First-principles data

## Cu$_4$TlIn$_3$Te$_8$ [C2, no. 5]
r²SCAN results
remark: doubtful: it includes the strain energy of another functional's geometry
energy of mixing from CuInTe2 and CuTlTe2 in the I-42d structure: 0.768 meV/atom

## Ba$_4$SbS$_2$ [P2$_1$/m, no. 11], neutral native barium interstitial, 28-site supercell, all Δμ = 0 relative to the elemental phases
HSE results
remark: doubtful: it includes the strain energy of another functional's geometry
formation energy: 2.15 eV

## Mn$_4$Ir$_7$Ge$_6$ [Im$\bar{3}$m, no. 229], rhenium substitutional on manganese, 1/8 substitution
MACE-MPA-0 (machine-learned potential) results
remark: not the ground state
substitution energy: 1.26 eV

## ScGa3Al2N6 [P-4m2], neutral N vacancy (site 2 of 3), 48-atom cell, from the pure elements
PET-OMat-S (machine-learned potential) results
formation energy: 3.38 eV

## Pb$_7$SSe$_4$Te$_2$ [C2/m, no. 12], neutral vacant tellurium site, 42-site supercell, all Δμ = 0 relative to the elemental phases
r2SCAN+rVV10 results
formation energy: 2.37 eV

## Cd$_5$ZnSTe$_5$ [P3m1, no. 156], neutral antisite sulfur on the tellurium sublattice (site 2 of 5), 36-site supercell, all Δμ = 0 relative to the elemental phases
GAM results
remark: doubtful: it includes the strain energy of another functional's geometry
formation energy: -0.40 eV

## MoSn$_2$ [I4/mcm, no. 140]
GGA-PBEsol results
density of states within about 0.4 eV of the Fermi level: 0.495 states/eV per atom

## alpha2-trititanium aluminide, iridium substitutional on aluminum, 1/6 substitution
GGA-PBEsol results
calculated gap between filled and empty levels: 0.000 eV

## Ag$_3$Te$_2$ [P2, no. 3], lithium substitutional on silver (10-fold site), 1/18 substitution
PET-OMat-S (machine-learned potential) results
substitution energy: -1.25 eV

## hexagonal hafnium diboride, tantalum substitutional on hafnium, 1/8 substitution
r2SCAN+SOC results
density of states within about 0.4 eV of the Fermi level: 0.129 states/eV per atom

## NbMnRh6 [P4/mmm], neutral Rh on the Mn site, 32-atom supercell, elemental reference states
SevenNet-0 (machine-learned potential) results
formation energy: 0.94 eV

## Np2Ni2In [P4/mbm], (100) surface, 10.5 Å film
GGA-PBEsol results
remark: not the ground state
density of states within about 0.2 eV of the Fermi level: 3.083 states/eV per atom
spin polarisation near the Fermi level: 78.06 %

## LaBrI2 [Cmcm], sheet, 2 layers
HSE12s results
calculated smallest direct gap: 3.413 eV

## CuC$_3$NH$_4$I, sheet
HSE results
ionization potential: 5.30 eV

## B$_3$P$_2$Sb [P3m1, no. 156], neutral vacant phosphorus site (site 4 of 4), 48-site supercell, all Δμ = 0 relative to the elemental phases
r²SCAN results
remark: doubtful: the cell, or its vacuum, may be too small for this result
formation energy: 4.08 eV

## BaSi$_2$ (barium disilicide) [P4$_3$32, no. 212], chromium substitutional on silicon, 1/16 substitution
DFT-LDA results
largest spin moment on one atom: 3.442 μB

## Zr$_{10}$AlSn$_5$ [Amm2, no. 38], far configuration
r2SCAN+SOC results
density of states within about 0.4 eV of the Fermi level: 0.566 states/eV per atom

## LaHf$_2$Ir$_2$(100) surface [I4/mmm, no. 139], 8.9 Å thin film
r²SCAN results
work function: 3.64 eV

## As$_2$Te$_3$ (arsenic telluride), neutral antisite arsenic on the tellurium sublattice (6-fold site) in a sheet, 35-atom simulation cell, As-rich chemical potentials
HSE results
remark: doubtful: it includes the strain energy of another functional's geometry
formation energy: 0.75 eV

## A15 Mo$_3$Ir, copper substitutional on iridium, 1/8 substitution
TM results
density of states within about 0.4 eV of the Fermi level: 1.026 states/eV per atom

## TiRhCoSn [F-43m]
HISS results
remark: not the ground state
magnetic moment: 0.50 μB/atom

## Hf$_3$Ru$_3$Ge$_2$Si [P$\bar{6}$2m, no. 189]
MACE-MPA-0 (machine-learned potential) results
formation energy: -0.85 eV/atom

## copper molybdate-III
AM05 results
remark: not the ground state
largest spin moment on one atom: 0.001 μB

## ordered InP$_{0.75}$Sb$_{0.25}$ [R3m, no. 160], neutral vacant phosphorus site (site 3 of 3), 32-site supercell, all Δμ = 0 relative to the elemental phases
mBEEF results
remark: doubtful: it includes the strain energy of another functional's geometry
formation energy: 2.05 eV